First-principles data

Si0.5Ge0.5(100)-(2×1) with the dangling bond of each dimer atom saturated by one H, Si3H8 adsorbed, cell footprint 1.22 nm², gas pressure set to 10 Pa
functional: transition-state theory on ωB97M-V//r²SCAN+rVV10
remark: not checked against measurements; one random arrangement of the alloy
log₁₀ of the equilibrium fractional surface coverage of the undissociated molecule at 250 °C, reactions excluded: -7.5

Si(100)-(2×1) with one Si–OH and one Si–H per dimer and all Si–OH sites along the same edge of the row, reaction O-[C3H9Si]* + HfCl4 → O-HfCl3* + [C3H9Si]Cl at a full inhibitor layer of (dimethylamino)trimethylsilane (bound by SiMe3(NMe2) + H* → SiC3H9* + C2H7N; 3.4 per nm²), 1.18 nm² of surface per supercell
functional: ωB97M-V//r²SCAN+rVV10
remark: not checked against measurements; from a constrained structure, not a true saddle
energy of the transition state with respect to the separated reactants: 2.71 eV
activation energy Ea referenced to the adsorbed state: 3.06 eV

model ruthenium native oxide, disordered RuO2 on Ru(0001), OH density 3.8 per nm², reaction O-H* + Ru(EtCp)2 → O-Ru(EtCp)* + EtCpH (Ru(EtCp)2 = bis(ethylcyclopentadienyl)ruthenium) at a full inhibitor layer of acetylacetone (enol) (bound by Hacac + OH* → C5H7O2* + H2O; 2.5 per nm²), 1.57 nm² of surface per supercell
functional: r²SCAN+rVV10
remark: not checked against measurements; one patch of a glass that a learned potential made
energy of the transition state with respect to the separated reactants: 2.39 eV
activation energy Ea referenced to the adsorbed state: 3.75 eV
shift of the transition-state energy by the inhibitor, inhibited less uninhibited surface, each at its best site: 2.11 eV
ΔEr for forming the adsorbed products from the non-interacting reactants: 1.86 eV
overall reaction energy, separated reactants to separated products: 1.21 eV

clean Cu(111) surface, reaction [C4H7O2]* + HfCp(NMe2)3 → NMe2* + [C4H7O2]Hf(C5H5)(NMe2)2* (HfCp(NMe2)3 = (cyclopentadienyl)tris(dimethylamido)hafnium) at a full inhibitor layer of butanoic acid (bound by nPrCOOH → C4H7O2* + ½ H2; 6.1 per nm²), less one molecule per cell,, cell footprint 1.48 nm², gas pressure set to 10 Pa
functional: transition-state theory on rev-vdW-DF2//r²SCAN+rVV10
remark: not checked against measurements; a structure isn't fully relaxed; a surface atom is drawn up, over an unknown barrier; from a constrained structure, not a true saddle; the final products' energy is unknown; with estimated vibrations
log10 of net reaction events per site per second at 150 °C, disregarding competing reactions: -43.7
log10 of net reaction events per site per second at 250 °C, disregarding competing reactions: -35.8
log10 of net reaction events per site per second at 350 °C, disregarding competing reactions: -30.5

amorphous HfO2 film surface with an areal OH density of 6.7/nm², HfCl4 adsorbed on a full inhibitor layer of 1,2-ethanedithiol (bound by ethanedithiol + OH* → C2H5S2* + H2O; 3.3 per nm²), cell footprint 1.19 nm², gas pressure set to 10 Pa
functional: transition-state theory on optB88-vdW//r²SCAN+rVV10
remark: not checked against measurements; one patch of a glass that a learned potential made; with estimated vibrations
log₁₀ of the equilibrium fractional surface coverage of the undissociated molecule at 250 °C, reactions excluded: -2.6

amorphous MoO3 with 4.1 OH per nm² (a model of molybdenum's native oxide), carrying the product of MoOCl4 → MoOCl3* + Cl*, reaction MoOCl3* + H2 → MoHOCl2* + HCl, 1.46 nm² cell
functional: r²SCAN+rVV10
remark: one patch of a glass that a learned potential made; the precursor's own reaction is doubtful
Bader net atomic charge of the reacting Mo at the saddle point: 2.45 e
Bader net atomic charge of the reacting Cl at the saddle point: -0.36 e

clean Ru(0001) surface, HfCl4 adsorbed on a full inhibitor layer of (dimethylamino)dimethyl(octyl)silane (bound by SiMe2(nOct)(NMe2) → SiC12H28N* + ½ H2; 1.9 per nm²), less one molecule per cell,, 1.57 nm² of surface per supercell
functional: transition-state theory on r²SCAN+rVV10
remark: not checked against measurements; it binds more strongly between the inhibitors; the reference layer relaxed to a lower form; with estimated vibrations
Arrhenius Ea for molecular desorption at 250 °C: 0.39 eV
log10 of the pre-exponential for desorption of the adsorbed molecule without reaction, in s⁻¹, at 250 °C: 16.5
log10(k_des/s⁻¹) for molecular desorption at 150 °C: 11.8
log10(k_des/s⁻¹) for molecular desorption at 250 °C: 12.8

wurtzite CoO(0001) with 5.7 bridging OH per nm² (a model of cobalt's native oxide), reaction O-H* + Mo(PhEt)2 → O-Mo(PhEt)(PhEt·H)* (Mo(PhEt)2 = bis(ethylbenzene)molybdenum), 1.40 nm² cell
functional: rev-vdW-DF2//r²SCAN+rVV10
remark: not checked against measurements; this method nearly closes the oxide's gap
ΔEr for forming the adsorbed products from the non-interacting reactants: 0.12 eV

α-cristobalite SiO2(101) with 4.9 Cl per nm², reaction RuCp2 → Ru(C5H5)* + C5H5* (opening one of the surface's Si-O bonds; RuCp2 = bis(cyclopentadienyl)ruthenium), 1.63 nm² cell
functional: ωB97M-V//r²SCAN+rVV10
remark: not checked against measurements; other bonds change too
ΔEr for forming the adsorbed products from the non-interacting reactants: 5.16 eV

bare NiSi(010), in the setting Pnma, whose b is the shortest axis, MoO2Cl2 adsorbed, 1.13 nm² cell
functional: optB88-vdW//r²SCAN+rVV10
remark: not checked against measurements; a structure isn't fully relaxed; includes a rearrangement of the surface; the adsorbed molecule has a nearly broken bond; the slab has a lower form
molecular ΔE_ads (negative for binding): -2.98 eV

clean W(110) surface, reaction Si2Cl6 → Si2Cl5* + Cl* at a full inhibitor layer of butanethiol (bound by BuSH → C4H9S* + ½ H2; 6.1 per nm²), 1.48 nm² of surface per supercell
functional: rev-vdW-DF2//r²SCAN+rVV10
remark: not checked against measurements; from a constrained structure, not a true saddle; the inhibitors move aside, over an unknown barrier
energy of the transition state with respect to the separated reactants: 6.69 eV
activation energy Ea referenced to the adsorbed state: 7.00 eV
shift of the transition-state energy by the inhibitor, inhibited less uninhibited surface, each at its best site: 7.23 eV

Ge(100)-2×1:H, with a single H on every dimer atom, reaction Ge-H* + MoOCl4 → Ge-Cl* + MoHOCl3, 1.28 nm² of surface per supercell
functional: HSE06-D3(BJ)//r²SCAN+rVV10 with a ωB97M-V cluster correction
remark: not checked against measurements
ΔEr for forming the adsorbed products from the non-interacting reactants: -0.94 eV
overall reaction energy, separated reactants to separated products: -0.38 eV
energy required to desorb the gaseous product: 0.56 eV

β-Si3N4(0001) with 6.0 OH and 6.0 NH per nm², carrying the product of Mo(cht)(CO)3 → Mo(cht)(CO)2* + CO, reaction Mo(cht)(CO)2* + H2 → Mo(cht)(CO)2(H2) (which leaves the surface), 1.50 nm² cell
functional: r²SCAN+rVV10
remark: not checked against measurements; the precursor's own reaction is doubtful; the slab has a lower form
activation energy Ea referenced to the adsorbed state: 0.64 eV
energy of the transition state with respect to the separated reactants: 0.57 eV
ΔEr for forming the adsorbed products from the non-interacting reactants: 0.05 eV
overall reaction energy, separated reactants to separated products: 0.78 eV
energy required to desorb the gaseous product: 0.73 eV

hydroxylated wurtzite ZnO(0001) (5.6 bridging OH/nm²), reaction [C6H5N]H* + MoCl5 → [C6H5N]MoCl4* + HCl at a full inhibitor layer of aniline (bound by aniline + OH* → C6H6N* + H2O; 4.9 per nm²), 1.44 nm² of surface per supercell
functional: optB88-vdW//r²SCAN+rVV10
remark: not checked against measurements; from a constrained structure, not a true saddle; the adsorbed precursor is ionized, so this holds only at about one per cell; the polar slab has an unscreened field
activation energy Ea referenced to the adsorbed state: 4.54 eV

TiN(111), with a full layer of O in the places of the next N, and H on one O in three, carrying the product of O-H* + MoCp2H2 → O-MoH(C5H5)2* + H2, reaction MoH(C5H5)2* + H2 → MoH2(C5H5)* + CpH, 0.93 nm² cell
functional: optB88-vdW//r²SCAN+rVV10
remark: not checked against measurements; the precursor's own reaction is doubtful; the reference surface relaxed to a lower form
overall reaction energy, separated reactants to separated products: 0.05 eV

clean Co(0001) surface, reaction CoCp(CO)2 → Co(CO)2* + C5H5* (CoCp(CO)2 = dicarbonyl(cyclopentadienyl)cobalt) at a full inhibitor layer of acetylacetone (enol) (bound by Hacac → C5H7O2* + ½ H2; 2.7 per nm²), less one molecule per cell,, cell footprint 1.47 nm², gas pressure set to 10 Pa
functional: transition-state theory on rev-vdW-DF2//r²SCAN+rVV10
remark: not checked against measurements; from a constrained structure, not a true saddle; other bonds change too; the product can fall back, so it assumes a further step that takes 1 s; with estimated vibrations
log10 of net reaction events per site per second at 150 °C, disregarding competing reactions: -9.9
log10 of net reaction events per site per second at 250 °C, disregarding competing reactions: -7.9
log10 of net reaction events per site per second at 350 °C, disregarding competing reactions: -6.6

bare Mo(110), AlCl3 adsorbed on a full inhibitor layer of butanethiol (bound by BuSH → C4H9S* + ½ H2; 5.9 per nm²), less one molecule per cell,, 1.54 nm² cell, gas at 10 Pa
functional: transition-state theory on r²SCAN+rVV10
remark: not checked against measurements; it binds more strongly between the inhibitors; with estimated vibrations
log₁₀ of the equilibrium fractional surface coverage of the undissociated molecule at 250 °C, reactions excluded: -8.7

hydroxylated hexagonal La2O3(0001), with 10.0 OH per nm², reaction [C4H9S]* + Ru(EtCp)2 → EtCp* + [C4H9S]Ru(EtCp) (Ru(EtCp)2 = bis(ethylcyclopentadienyl)ruthenium) at a full inhibitor layer of butanethiol (bound by BuSH + OH* → C4H9S* + H2O; 5.8 per nm²), less one molecule per cell,, 1.20 nm² cell
functional: optB88-vdW//r²SCAN+rVV10
remark: not checked against measurements; from a constrained structure, not a true saddle; other bonds change too; the slab has a lower form; the surface has many forms, and lower ones may exist
energy of the transition state with respect to the separated reactants: 5.38 eV
activation energy Ea referenced to the adsorbed state: 6.46 eV

(0001) face of 4H-SiC with a single OH on every outermost silicon, reaction Mo(PhEt)2 → Mo(PhEt)* + PhEt (Mo(PhEt)2 = bis(ethylbenzene)molybdenum), 0.98 nm² of surface per supercell
functional: optB88-vdW//r²SCAN+rVV10
remark: r2SCAN+rVV10 missed its lab check on barriers; a lower path may exist; crowded by its periodic images; on the hexagonally stacked one of this polytype's two terraces; the path was followed in a higher electronic state; the saddle covers only part of the step; the saddle may be that of another motion
energy of the transition state with respect to the separated reactants: 1.05 eV

hydroxylated rutile SnO2(110) carrying 4.7 terminal OH per nm² and 4.7 bridging OH per nm², reaction O-H* + Ru(EtCp)2 → O-Ru(EtCp)* + EtCpH (Ru(EtCp)2 = bis(ethylcyclopentadienyl)ruthenium) at a full inhibitor layer of (dimethylamino)trimethylsilane (bound by SiMe3(NMe2) + H* → SiC3H9* + C2H7N; 2.3 per nm²), less one molecule per cell,, cell footprint 1.29 nm², gas pressure set to 10 Pa
functional: transition-state theory on optB88-vdW//r²SCAN+rVV10
remark: not checked against measurements; from a constrained structure, not a true saddle; sensitive to the slab's thickness; with estimated vibrations
log10(k_rev/s⁻¹) at 250 °C: 2.4
log₁₀ of the forward reaction rate per surface site (s⁻¹) at 250 °C, back reaction ignored: -9.7

TiN(111), with a full layer of F in the places of the next N versus amorphous SiO2 with 4.1 OH per nm², initial uptake of MoOCl4 with no inhibitor, precursor pressure of 10 Pa
functional: transition-state theory on optB88-vdW//r²SCAN+rVV10 (no better than guessing on published processes)
remark: r2SCAN+rVV10 missed its lab check on sticking probabilities; first steps on ideal surfaces, not a film's selectivity; one patch of a glass that a learned potential made; the slab has a lower form; this approach missed its lab check on selectivity
log10 of the uptake rate on F-covered TiN over that on SiO2 (250 °C): 0.1
log10 of the uptake rate on F-covered TiN over that on SiO2 (400 °C): -0.2

bare Ir(111), reaction SiC5H14N* → SiC4H12N* + CH* + H* at a full inhibitor layer of (dimethylamino)trimethylsilane (bound by SiMe3(NMe2) → SiC5H14N* + ½ H2; 1.9 per nm²), 1.59 nm² cell
functional: transition-state theory on rev-vdW-DF2//r²SCAN+rVV10
remark: r2SCAN+rVV10 missed its lab check on layers' densities and losses; with estimated vibrations
Arrhenius Ea of the forward reaction at 250 °C: 0.42 eV
log10 of the forward rate coefficient in s⁻¹ at 250 °C: 9.0
log₁₀ of the forward reaction rate per surface site (s⁻¹) at 250 °C, back reaction ignored: 9.0

amorphous Al2O3 film surface with an areal OH density of 7.2/nm², reaction WF6 → WF5* + F* at a full inhibitor layer of (dimethylamino)trimethylsilane (bound by SiMe3(NMe2) + H* → SiC3H9* + C2H7N; 2.7 per nm²), cell footprint 1.11 nm², gas pressure set to 10 Pa
functional: transition-state theory on optB88-vdW//r²SCAN+rVV10
remark: not checked against measurements; one patch of a glass that a learned potential made; the product can fall back, so it assumes a further step that takes 1 s; the slab has a lower form; with estimated vibrations
log10 of net reaction events per site per second at 250 °C, disregarding competing reactions: -20.4
log10 of net reaction events per site per second at 400 °C, disregarding competing reactions: -18.8
log10 of net reaction events per site per second at 550 °C, disregarding competing reactions: -17.7

clean WC(0001) (W-terminated), reaction MoO2Cl2 → MoOCl* + O* + Cl* (in which further bonds part too), 0.88 nm² of surface per supercell
functional: optB88-vdW//r²SCAN+rVV10
remark: r2SCAN+rVV10 missed its lab check on barriers; a bond of the adsorbed molecule is much longer than in the gas; a lower path may exist; a lower, reacted state exists; a structure isn't fully relaxed; other bonds change too
activation energy Ea referenced to the adsorbed state: 1.00 eV